Simulation summary

Task: estimate the DFT (r2SCAN) result for monoclinic NaBeZnAs$_2$ (C2/m).
Answer: mean Bader charge on sodium atoms 0.84 e, mean Bader charge on beryllium atoms 1.55 e, mean Bader charge on zinc atoms 0.47 e and mean Bader charge on arsenic atoms -1.43 e

Q: What does DFT (r2SCAN) give for Y2FeZnC (P4/mmm)?
A: The Y 4d orbital occupancy per atom is 2.3, the centre of gravity of the occupied Y 4d states with respect to the Fermi energy is -2.06 eV, the Fe 3d orbital occupancy per atom is 6.7, the centre of gravity of the occupied Fe 3d states with respect to the Fermi energy is -2.25 eV, the Zn 3d orbital occupancy per atom is 9.9 and the centre of gravity of the occupied Zn 3d states with respect to the Fermi energy is -7.22 eV.

Q: What does r2SCAN+rVV10 shifted to the HSE06 gap give for orthorhombic Ba(OH)$_2$·H$_2$O (Pmc2$_1$)?
A: The index of refraction along a at a wavelength of 589 nm is 1.67, the n (E ∥ b, λ = 589 nm) is 1.64 and the refractive index along the c axis at 589 nm is 1.63.

Task: estimate the r2SCAN+rVV10 result for monoclinic Bi$_3$AsTe$_2$ (C2/c).
Answer: zz component of the As electric-field-gradient tensor in its principal axis system 5.01 ×10²¹ V/m², electric field gradient asymmetry η at the arsenic nucleus 0.03, magnitude of the As quadrupole coupling constant 37.7 MHz and highest pure quadrupole resonance frequency of arsenic 18.8 MHz